Relaxed structures from a DFT study of W(NtBu)2(NMe2)2 adsorbed on bare Pt(111)

They can include metastable forms and reference structures, such as a clean host or a free molecule. Learned potentials proposed many of the starting structures, and made any amorphous part.

A slab (C12H30N4Pt100W), relaxed in r2SCAN+rVV10 with the first 50 atoms held:
147
Lattice="13.878 0 0 -6.939 12.0187 0 0 0 31" pbc="T T F"
Pt 0 1.603 5
Pt 2.776 1.603 5
Pt 5.551 1.603 5
Pt 8.327 1.603 5
Pt 11.102 1.603 5
Pt -1.388 4.006 5
Pt 1.388 4.006 5
Pt 4.163 4.006 5
Pt 6.939 4.006 5
Pt 9.715 4.006 5
Pt -2.776 6.41 5
Pt 0 6.41 5
Pt 2.776 6.41 5
Pt 5.551 6.41 5
Pt 8.327 6.41 5
Pt -4.163 8.814 5
Pt -1.388 8.814 5
Pt 1.388 8.814 5
Pt 4.163 8.814 5
Pt 6.939 8.814 5
Pt -5.551 11.217 5
Pt -2.776 11.217 5
Pt 0 11.217 5
Pt 2.776 11.217 5
Pt 5.551 11.217 5
Pt 1.388 0.801 7.266
Pt 4.163 0.801 7.266
Pt 6.939 0.801 7.266
Pt 9.715 0.801 7.266
Pt 12.49 0.801 7.266
Pt 0 3.205 7.266
Pt 2.776 3.205 7.266
Pt 5.551 3.205 7.266
Pt 8.327 3.205 7.266
Pt 11.102 3.205 7.266
Pt -1.388 5.609 7.266
Pt 1.388 5.609 7.266
Pt 4.163 5.609 7.266
Pt 6.939 5.609 7.266
Pt 9.715 5.609 7.266
Pt -2.776 8.012 7.266
Pt 0 8.012 7.266
Pt 2.776 8.012 7.266
Pt 5.551 8.012 7.266
Pt 8.327 8.012 7.266
Pt -4.163 10.416 7.266
Pt -1.388 10.416 7.266
Pt 1.388 10.416 7.266
Pt 4.163 10.416 7.266
Pt 6.939 10.416 7.266
Pt 0.002 0.013 9.499
Pt 11.12 0 9.493
Pt 1.398 2.398 9.498
Pt 4.18 2.385 9.503
Pt 6.952 2.391 9.505
Pt 9.731 2.399 9.494
Pt -2.744 4.826 9.546
Pt 2.792 4.791 9.493
Pt 5.567 4.808 9.499
Pt 8.333 4.808 9.49
Pt -4.115 7.182 9.522
Pt 4.189 7.216 9.482
Pt 6.972 7.217 9.501
Pt -5.529 9.606 9.486
Pt -2.741 9.582 9.532
Pt 2.781 9.597 9.486
Pt 5.576 9.626 9.499
Pt -4.154 12.001 9.494
Pt -1.371 12.001 9.503
Pt 1.401 11.993 9.498
Pt -1.37 2.458 9.554
Pt -0.002 4.822 9.629
Pt -1.355 7.188 9.635
Pt 1.375 7.171 9.559
Pt -0.021 9.57 9.571
Pt 9.684 3.997 11.726
Pt 2.934 6.39 11.74
Pt -4.197 8.802 11.74
Pt 0.03 1.583 11.785
Pt 2.814 1.569 11.784
Pt 5.585 1.572 11.795
Pt 8.346 1.577 11.777
Pt 11.121 1.564 11.766
Pt 1.476 3.934 11.776
Pt 4.232 3.966 11.781
Pt 6.96 3.981 11.785
Pt 5.624 6.397 11.776
Pt 8.333 6.406 11.807
Pt 1.482 8.842 11.766
Pt 4.227 8.827 11.77
Pt 6.954 8.815 11.793
Pt -5.535 11.209 11.778
Pt -2.762 11.215 11.765
Pt 0.032 11.211 11.781
Pt 2.814 11.215 11.781
Pt 5.583 11.217 11.798
Pt -2.809 6.405 11.947
Pt -1.421 3.996 11.966
Pt -1.381 8.782 11.967
Pt 0.252 6.38 12.057
H 3.085 7.151 13.881
N -1.71 4.194 14.023
N -1.654 8.59 14.03
H 10.04 4.316 14.066
H 2.379 4.64 14.069
H -3.783 8.525 14.073
H 10.706 2.667 14.235
W -1.511 6.387 14.205
N 0.331 6.361 14.2
H -3.075 10.156 14.241
H 0.283 3.587 14.326
H 0.361 9.095 14.387
C 10.854 3.721 14.496
C -2.954 9.099 14.504
H -0.923 2.322 14.605
H 2.089 8.402 14.633
H -0.778 10.441 14.554
C -0.702 3.388 14.733
C -0.627 9.372 14.741
C 2.523 7.416 14.789
C 2.221 4.985 15.097
C 1.496 6.337 15.126
H 10.82 3.827 15.584
H 3.206 5.107 15.553
H 3.248 7.479 15.604
H -2.992 8.994 15.592
H 1.681 4.221 15.652
H -0.726 3.636 15.803
N -2.16 6.389 15.842
H -0.709 9.181 15.818
H 9.212 5.584 16.346
H 9.267 7.348 16.368
C 0.986 6.58 16.549
H 0.56 7.577 16.648
H 0.228 5.846 16.817
C 9.549 6.45 16.918
C -2.811 6.399 17.131
H 1.825 6.488 17.241
H 11.093 4.232 17.438
H -2.616 8.553 17.451
C -2.437 5.139 17.928
H 9.033 6.454 17.881
C -2.348 7.618 17.942
H -1.357 5.07 18.063
H -1.268 7.596 18.087
H -2.901 5.187 18.914
H -2.827 7.603 18.923

A slab (C12H30N4Pt100W), relaxed in r2SCAN+rVV10 with the first 50 atoms held:
147
Lattice="13.878 0 0 -6.939 12.0187 0 0 0 31" pbc="T T F"
Pt 0 1.603 5
Pt 2.776 1.603 5
Pt 5.551 1.603 5
Pt 8.327 1.603 5
Pt 11.102 1.603 5
Pt -1.388 4.006 5
Pt 1.388 4.006 5
Pt 4.163 4.006 5
Pt 6.939 4.006 5
Pt 9.715 4.006 5
Pt -2.776 6.41 5
Pt 0 6.41 5
Pt 2.776 6.41 5
Pt 5.551 6.41 5
Pt 8.327 6.41 5
Pt -4.163 8.814 5
Pt -1.388 8.814 5
Pt 1.388 8.814 5
Pt 4.163 8.814 5
Pt 6.939 8.814 5
Pt -5.551 11.217 5
Pt -2.776 11.217 5
Pt 0 11.217 5
Pt 2.776 11.217 5
Pt 5.551 11.217 5
Pt 1.388 0.801 7.266
Pt 4.163 0.801 7.266
Pt 6.939 0.801 7.266
Pt 9.715 0.801 7.266
Pt 12.49 0.801 7.266
Pt 0 3.205 7.266
Pt 2.776 3.205 7.266
Pt 5.551 3.205 7.266
Pt 8.327 3.205 7.266
Pt 11.102 3.205 7.266
Pt -1.388 5.609 7.266
Pt 1.388 5.609 7.266
Pt 4.163 5.609 7.266
Pt 6.939 5.609 7.266
Pt 9.715 5.609 7.266
Pt -2.776 8.012 7.266
Pt 0 8.012 7.266
Pt 2.776 8.012 7.266
Pt 5.551 8.012 7.266
Pt 8.327 8.012 7.266
Pt -4.163 10.416 7.266
Pt -1.388 10.416 7.266
Pt 1.388 10.416 7.266
Pt 4.163 10.416 7.266
Pt 6.939 10.416 7.266
Pt -1.391 2.413 9.49
Pt 1.373 2.39 9.482
Pt 4.161 2.395 9.5
Pt 6.947 2.396 9.502
Pt 9.728 2.405 9.492
Pt -0.007 4.842 9.54
Pt 2.779 4.803 9.489
Pt 5.554 4.809 9.5
Pt 8.334 4.811 9.497
Pt 4.164 7.22 9.488
Pt 6.951 7.215 9.493
Pt -5.541 9.598 9.491
Pt -2.748 9.577 9.542
Pt -0.025 9.577 9.549
Pt 2.756 9.597 9.504
Pt 5.545 9.614 9.507
Pt -4.181 12.004 9.48
Pt -1.387 12.01 9.488
Pt 1.401 12.004 9.487
Pt 4.163 12.007 9.506
Pt 6.92 12.005 9.502
Pt -2.758 4.859 9.56
Pt -4.107 7.191 9.575
Pt 1.353 7.198 9.552
Pt -1.369 7.212 9.798
Pt 1.42 3.936 11.732
Pt 9.694 3.955 11.747
Pt 2.824 6.396 11.739
Pt 0.024 11.248 11.731
Pt -2.818 11.263 11.728
Pt -0.007 1.568 11.781
Pt 2.771 1.589 11.775
Pt 5.548 1.603 11.782
Pt 8.324 1.586 11.775
Pt 11.099 1.563 11.787
Pt -1.404 3.928 11.759
Pt 4.174 3.988 11.784
Pt 6.924 3.991 11.775
Pt 5.548 6.4 11.779
Pt 8.277 6.409 11.77
Pt -4.241 8.831 11.773
Pt 1.422 8.823 11.802
Pt 4.167 8.809 11.795
Pt 6.908 8.815 11.793
Pt -5.582 11.217 11.784
Pt 2.783 11.207 11.796
Pt 5.54 11.202 11.806
Pt -1.432 8.873 12.045
Pt 0.042 6.332 12.053
Pt -2.842 6.369 12.145
H 9.332 4.187 13.853
H 8.38 6.538 14.037
N 0.343 5.96 14.103
N -1.594 9.319 14.09
H -0.838 4.197 14.184
H 2.448 5.809 14.184
H -3.71 9.177 14.182
H -0.676 11.22 14.164
H 0.914 3.931 14.303
N -2.8 6.353 14.298
H -3.066 10.827 14.297
W -1.226 7.292 14.397
H 1.819 7.454 14.408
H 0.44 9.854 14.37
C 0.09 4.593 14.601
C 1.64 6.402 14.635
C -2.901 9.784 14.595
C -0.558 10.223 14.612
H 10.772 3.729 14.796
C 9.835 4.285 14.831
C 8.752 6.537 15.074
C 10.055 5.752 15.185
H 8.886 7.576 15.382
H 9.172 3.821 15.565
H 0.025 4.627 15.695
H 7.985 6.076 15.698
H 1.642 6.245 15.718
H -2.901 9.709 15.689
H -0.677 10.303 15.697
N -0.839 7.534 16.103
C -3.337 5.801 16.633
H -2.417 5.226 16.746
H 0.934 9.45 16.836
H -3.153 6.825 16.948
H 1.743 7.892 17.014
H 9.775 5.366 17.275
C -0.397 7.828 17.447
C 0.968 8.536 17.426
H -1.484 9.707 17.632
H 0.429 5.839 17.751
C -1.415 8.745 18.141
C -0.261 6.524 18.247
H -2.406 8.293 18.163
H -1.223 6.029 18.363
H 1.252 8.798 18.447
H 0.135 6.746 19.24
H -1.099 8.928 19.169

The free adsorbate (C12H30N4W), relaxed in r2SCAN+rVV10:
47
C12H30N4W
W -0.291 0.016 -0.697
C 3.36 -1.406 -0.026
C 2.75 -0.015 0.183
C 3.632 1.047 -0.486
C 2.626 0.281 1.68
N 1.456 0.014 -0.437
H 3.449 -1.625 -1.092
H 2.725 -2.167 0.429
H 4.354 -1.463 0.424
H 3.192 2.037 -0.358
H 4.632 1.049 -0.047
H 3.722 0.845 -1.555
H 1.98 -0.459 2.155
H 2.188 1.268 1.832
H 3.605 0.254 2.163
C -1.157 1.19 2.86
C -1.797 0.03 2.091
C -1.429 -1.303 2.752
C -3.321 0.198 2.071
N -1.321 0.03 0.737
H -0.074 1.073 2.882
H -1.391 2.138 2.372
H -1.529 1.224 3.887
H -1.867 -2.134 2.196
H -0.346 -1.431 2.762
H -1.797 -1.339 3.781
H -3.591 1.142 1.594
H -3.723 0.194 3.086
H -3.785 -0.616 1.51
C -2.007 2.277 -1.727
N -0.708 1.633 -1.733
C 0.235 2.332 -2.585
H -2.449 2.286 -2.732
H -2.69 1.757 -1.056
H -1.922 3.322 -1.395
H 1.213 1.858 -2.542
H 0.341 3.38 -2.269
H -0.105 2.337 -3.63
C 0.196 -2.288 -2.589
N -0.723 -1.63 -1.68
C -1.987 -2.336 -1.592
H 1.151 -1.766 -2.614
H -0.21 -2.317 -3.61
H 0.376 -3.326 -2.276
H -2.646 -1.852 -0.875
H -1.828 -3.377 -1.275
H -2.493 -2.363 -2.567

A slab (C12H30N4Pt100W), relaxed in rev-vdW-DF2 with the first 50 atoms held:
147
Lattice="13.9793 0 0 -6.9897 12.1064 0 0 0 31.2263" pbc="T T F"
Pt 0 1.615 5.037
Pt 2.796 1.615 5.037
Pt 5.591 1.615 5.037
Pt 8.388 1.615 5.037
Pt 11.183 1.615 5.037
Pt -1.398 4.035 5.037
Pt 1.398 4.035 5.037
Pt 4.193 4.035 5.037
Pt 6.99 4.035 5.037
Pt 9.786 4.035 5.037
Pt -2.796 6.457 5.037
Pt 0 6.457 5.037
Pt 2.796 6.457 5.037
Pt 5.591 6.457 5.037
Pt 8.388 6.457 5.037
Pt -4.193 8.878 5.037
Pt -1.398 8.878 5.037
Pt 1.398 8.878 5.037
Pt 4.193 8.878 5.037
Pt 6.99 8.878 5.037
Pt -5.592 11.299 5.037
Pt -2.796 11.299 5.037
Pt 0 11.299 5.037
Pt 2.796 11.299 5.037
Pt 5.591 11.299 5.037
Pt 1.398 0.807 7.319
Pt 4.193 0.807 7.319
Pt 6.99 0.807 7.319
Pt 9.786 0.807 7.319
Pt 12.581 0.807 7.319
Pt 0 3.228 7.319
Pt 2.796 3.228 7.319
Pt 5.591 3.228 7.319
Pt 8.388 3.228 7.319
Pt 11.183 3.228 7.319
Pt -1.398 5.65 7.319
Pt 1.398 5.65 7.319
Pt 4.193 5.65 7.319
Pt 6.99 5.65 7.319
Pt 9.786 5.65 7.319
Pt -2.796 8.07 7.319
Pt 0 8.07 7.319
Pt 2.796 8.07 7.319
Pt 5.591 8.07 7.319
Pt 8.388 8.07 7.319
Pt -4.193 10.492 7.319
Pt -1.398 10.492 7.319
Pt 1.398 10.492 7.319
Pt 4.193 10.492 7.319
Pt 6.99 10.492 7.319
Pt 0.001 0.012 9.569
Pt 11.199 0 9.563
Pt 1.406 2.417 9.567
Pt 4.208 2.404 9.572
Pt 7 2.41 9.574
Pt 9.799 2.417 9.562
Pt -1.382 2.474 9.622
Pt 2.81 4.828 9.562
Pt 5.605 4.843 9.568
Pt 8.392 4.845 9.559
Pt -2.767 4.861 9.612
Pt -4.15 7.237 9.588
Pt 1.383 7.226 9.627
Pt 4.218 7.268 9.552
Pt 7.019 7.269 9.571
Pt -0.021 9.642 9.634
Pt -5.574 9.678 9.556
Pt -2.764 9.653 9.6
Pt 2.801 9.67 9.556
Pt 5.613 9.695 9.569
Pt -4.187 12.09 9.564
Pt -1.385 12.09 9.57
Pt 1.409 12.084 9.568
Pt -0.005 4.859 9.695
Pt -1.368 7.241 9.702
Pt 11.196 1.579 11.847
Pt 9.75 4.029 11.806
Pt 2.948 6.44 11.824
Pt -4.231 8.866 11.821
Pt 1.483 8.906 11.845
Pt -2.786 11.297 11.846
Pt 0.026 1.596 11.866
Pt 2.83 1.582 11.868
Pt 5.62 1.586 11.876
Pt 8.402 1.592 11.86
Pt 1.481 3.967 11.857
Pt 4.256 3.999 11.863
Pt 7.005 4.012 11.868
Pt 5.658 6.445 11.861
Pt 8.39 6.453 11.889
Pt 4.251 8.891 11.854
Pt 7.001 8.88 11.876
Pt -5.579 11.291 11.862
Pt 0.026 11.294 11.86
Pt 2.829 11.297 11.865
Pt 5.618 11.3 11.879
Pt -1.434 4.03 12.047
Pt -2.833 6.452 12.027
Pt -1.397 8.843 12.045
Pt 0.248 6.426 12.15
H 3.018 7.289 13.991
N -1.723 4.228 14.126
H 2.406 4.711 14.15
N -1.657 8.653 14.13
H 10.117 4.335 14.159
H -3.796 8.614 14.176
H 10.8 2.68 14.335
W -1.528 6.436 14.303
N 0.324 6.405 14.319
H -3.062 10.246 14.343
H 0.283 3.628 14.424
H 0.375 9.153 14.449
C 10.94 3.744 14.597
C -2.953 9.18 14.609
H -0.923 2.346 14.7
H -0.764 10.508 14.66
C -0.707 3.421 14.833
C -0.611 9.428 14.831
H 2.058 8.481 14.903
C 2.503 7.48 14.952
C 2.236 5.028 15.194
C 1.488 6.372 15.255
H 10.9 3.85 15.693
H 1.702 4.233 15.727
H 3.224 5.149 15.663
H 3.273 7.481 15.738
H -2.991 9.081 15.706
H -0.731 3.663 15.912
N -2.201 6.442 15.944
H -0.669 9.225 15.916
H 9.25 5.647 16.415
H 9.314 7.424 16.442
C 0.966 6.569 16.687
H 0.507 7.559 16.811
H 0.224 5.803 16.941
C 9.589 6.516 16.997
C -2.87 6.456 17.229
H 1.811 6.486 17.385
H 11.108 4.278 17.542
H -2.667 8.62 17.556
C -2.512 5.19 18.034
H 9.057 6.521 17.96
C -2.41 7.676 18.052
H -1.426 5.107 18.177
H -1.324 7.65 18.216
H -2.985 5.245 19.026
H -2.909 7.663 19.033

A slab (C12H30N4Pt100W), relaxed in vdW-DF2 with the first 50 atoms held:
147
Lattice="14.5539 0 0 -7.2769 12.604 0 0 0 32.5097" pbc="T T F"
Pt 0 1.681 5.243
Pt 2.911 1.681 5.243
Pt 5.821 1.681 5.243
Pt 8.732 1.681 5.243
Pt 11.643 1.681 5.243
Pt -1.456 4.201 5.243
Pt 1.456 4.201 5.243
Pt 4.366 4.201 5.243
Pt 7.277 4.201 5.243
Pt 10.188 4.201 5.243
Pt -2.911 6.722 5.243
Pt 0 6.722 5.243
Pt 2.911 6.722 5.243
Pt 5.821 6.722 5.243
Pt 8.732 6.722 5.243
Pt -4.366 9.243 5.243
Pt -1.456 9.243 5.243
Pt 1.456 9.243 5.243
Pt 4.366 9.243 5.243
Pt 7.277 9.243 5.243
Pt -5.821 11.763 5.243
Pt -2.911 11.763 5.243
Pt 0 11.763 5.243
Pt 2.911 11.763 5.243
Pt 5.821 11.763 5.243
Pt 1.456 0.84 7.62
Pt 4.366 0.84 7.62
Pt 7.277 0.84 7.62
Pt 10.188 0.84 7.62
Pt 13.098 0.84 7.62
Pt 0 3.361 7.62
Pt 2.911 3.361 7.62
Pt 5.821 3.361 7.62
Pt 8.732 3.361 7.62
Pt 11.643 3.361 7.62
Pt -1.456 5.882 7.62
Pt 1.456 5.882 7.62
Pt 4.366 5.882 7.62
Pt 7.277 5.882 7.62
Pt 10.188 5.882 7.62
Pt -2.911 8.402 7.62
Pt 0 8.402 7.62
Pt 2.911 8.402 7.62
Pt 5.821 8.402 7.62
Pt 8.732 8.402 7.62
Pt -4.366 10.923 7.62
Pt -1.456 10.923 7.62
Pt 1.456 10.923 7.62
Pt 4.366 10.923 7.62
Pt 7.277 10.923 7.62
Pt 11.673 0.012 9.945
Pt 1.472 2.53 9.945
Pt 10.216 2.531 9.947
Pt 8.751 5.054 9.941
Pt 4.398 7.584 9.933
Pt -5.785 10.082 9.935
Pt 2.918 10.057 9.935
Pt -4.349 12.592 9.946
Pt 1.482 12.575 9.95
Pt 0.008 0.027 9.953
Pt 4.389 2.512 9.952
Pt 7.298 2.514 9.956
Pt -1.427 2.609 10.026
Pt 2.924 5.049 9.951
Pt -2.859 5.079 10.022
Pt 5.846 5.06 9.951
Pt -4.287 7.528 9.988
Pt 7.338 7.579 9.958
Pt -2.855 10.049 9.995
Pt 5.857 10.103 9.958
Pt -1.423 12.582 9.951
Pt -0.013 5.069 10.118
Pt -1.428 7.541 10.115
Pt 1.402 7.492 10.129
Pt -0.017 10.01 10.061
Pt 0.06 1.679 12.348
Pt 8.782 1.673 12.342
Pt 11.687 1.651 12.326
Pt 1.567 4.142 12.32
Pt 4.478 4.168 12.336
Pt 10.175 4.221 12.28
Pt 3.219 6.739 12.327
Pt -4.384 9.238 12.286
Pt -5.774 11.773 12.35
Pt -2.876 11.785 12.323
Pt 0.063 11.774 12.338
Pt 2.976 1.664 12.352
Pt 5.885 1.659 12.358
Pt 7.332 4.186 12.351
Pt 5.978 6.733 12.354
Pt 8.784 6.735 12.397
Pt 1.647 9.338 12.356
Pt 4.501 9.29 12.366
Pt 7.336 9.271 12.373
Pt 2.998 11.793 12.354
Pt 5.896 11.791 12.375
Pt -1.473 4.226 12.585
Pt -2.898 6.727 12.627
Pt -1.435 9.195 12.581
Pt 0.47 6.782 12.776
N -1.694 4.444 14.743
H 2.933 5.584 14.684
N -1.685 8.983 14.738
H 10.714 4.491 14.838
H 2.629 8.246 14.839
H -3.831 8.929 14.832
W -1.51 6.713 14.94
H -3.126 10.557 14.947
H 11.425 2.867 14.972
H 0.341 3.884 15.028
N 0.369 6.709 14.998
H 0.346 9.56 15.019
C 11.545 3.918 15.247
C -3.002 9.51 15.234
H -0.817 2.57 15.282
H -0.822 10.857 15.299
C -0.633 3.638 15.433
C -0.627 9.789 15.433
C 2.499 5.516 15.682
H 2.007 4.55 15.783
C 2.355 8.017 15.869
C 1.539 6.7 15.964
H 11.533 3.998 16.336
H 1.807 8.862 16.285
H -3.015 9.442 16.324
H 3.318 5.553 16.405
H 3.277 7.9 16.442
H -0.654 3.853 16.508
H -0.64 9.557 16.505
N -2.224 6.714 16.58
H 9.78 7.508 17.046
H 9.839 5.742 17.083
C 0.999 6.559 17.409
H 0.471 5.615 17.546
C 10.11 6.647 17.629
H 0.323 7.376 17.659
C -2.912 6.705 17.875
H 1.842 6.584 18.103
H 11.852 4.538 18.212
H -2.924 8.886 18.189
H 9.576 6.649 18.583
C -2.457 5.475 18.711
C -2.554 7.987 18.681
H -1.474 8.079 18.81
H -1.381 5.503 18.889
H -2.966 5.485 19.677
H -3.014 7.931 19.67
